{"formula": "Pd3InSn2", "sg": "P4mm", "xc": "SCAN+rVV10", "density of states within about 0.2 eV of the Fermi level [states/eV per atom]": 0.248}
{"formula": "Pt1 Se3 Te1 Zr1", "sg": "Pm, no. 6", "case": "on the lattice of HfZrSe3Te", "xc": "r²SCAN+rVV10", "density of states within about 0.2 eV of the Fermi level [states/eV per atom]": 0.137}
{"formula": "Cd2 Fe1 Rh4 Zn1", "sg": "P4/mmm, no. 123", "case": "on the lattice of FeRh4ZnIn2", "xc": "DFT (PBEsol)", "density of states within about 0.2 eV of the Fermi level [states/eV per atom]": 0.723, "spin polarisation near the Fermi level [%]": 7.83, "largest spin moment on one atom [μB]": 3.209, "magnetocrystalline anisotropy (positive for an easy axis) [meV/atom]": -0.038, "magnetocrystalline anisotropy per volume (positive for an easy axis) [MJ/m³]": -0.420, "orbital moment of the most magnetic element [μB]": 0.081}
{"formula": "Ag1 Cu4 Ga1", "sg": "Cmmm, no. 65", "case": "on the lattice of Au4AgGa", "xc": "HSE06 hybrid DFT", "density of states within about 0.2 eV of the Fermi level [states/eV per atom]": 0.282}
{"formula": "Au1 Pd1", "sg": "R-3m, no. 166", "xc": "r2SCAN meta-GGA", "density of states within about 0.2 eV of the Fermi level [states/eV per atom]": 0.623, "mean Fermi velocity [10⁵ m/s]": 5.223}
{"formula": "Hf2 Nb1 S3 Te3", "sg": "P3m1, no. 156", "case": "-3% biaxial strain in the (0001) plane", "xc": "rev-vdW-DF2", "density of states within about 0.2 eV of the Fermi level [states/eV per atom]": 0.547, "mean in-plane stress, positive in tension [GPa]": -3.851}
{"formula": "Li3 Mg1", "sg": "Pm-3m, no. 221", "case": "on the lattice of MgGa3", "xc": "HSE06 hybrid DFT", "density of states within about 0.2 eV of the Fermi level [states/eV per atom]": 0.355}
{"formula": "AlAgF6", "sg": "R-3", "case": "on the lattice of RhAgF6", "xc": "DFT (PBEsol)", "remark": "doubtful: a missing or small moment may come from starting with too little spin, or none", "density of states within about 0.2 eV of the Fermi level [states/eV per atom]": 1.211}
{"formula": "RhAu5", "sg": "C2/m", "xc": "N12", "density of states within about 0.2 eV of the Fermi level [states/eV per atom]": 0.671}
{"formula": "Au1 Sc1 Sn1", "sg": "P-62m, no. 189", "xc": "BLYP", "density of states within about 0.2 eV of the Fermi level [states/eV per atom]": 0.640}
{"formula": "cubic V3Si", "case": "+1.5% uniaxial strain along [111], other dimensions held", "xc": "r2SCAN meta-GGA", "density of states within about 0.2 eV of the Fermi level [states/eV per atom]": 1.428, "uniaxial stress, positive in tension [GPa]": 4.148}
{"formula": "TiCo7", "sg": "P-6m2", "case": "+1.5% biaxial strain in the (0001) plane", "xc": "v2-sregTM", "remark": "doubtful", "density of states within about 0.2 eV of the Fermi level [states/eV per atom]": 1.037, "spin polarisation near the Fermi level [%]": -64.70, "largest spin moment on one atom [μB]": 1.653}
{"formula": "Ca1 Cu4 In1", "sg": "F-43m, no. 216", "case": "at 4 GPa", "xc": "WC", "density of states within about 0.2 eV of the Fermi level [states/eV per atom]": 0.449}
{"formula": "C1 Ga2 Sc4", "sg": "I4/mmm, no. 139", "case": "on the lattice of Y4CGa2", "xc": "DFT (PBEsol)", "remark": "doubtful: the average over energy may be far from the value at the Fermi level itself, and can even change the other way", "density of states within about 0.2 eV of the Fermi level [states/eV per atom]": 0.312}
{"formula": "NiPt3Te4", "sg": "Fmmm", "case": "+3% biaxial strain in the (001) plane, other dimensions held", "xc": "HSE06 hybrid DFT", "density of states within about 0.2 eV of the Fermi level [states/eV per atom]": 0.077}
{"formula": "Y4CoNi3Sn2", "sg": "Cm", "xc": "EV93", "density of states within about 0.2 eV of the Fermi level [states/eV per atom]": 0.693}